With GGA-PBEsol, we obtain for a freestanding sheet of InSbSeSTe (remark: doubtful: the cell and its end members may not have kept one structure) an alloy formation energy referenced to the corresponding InSbSe₂Te and InSbS₂Te sheets of 3.492 meV per atom.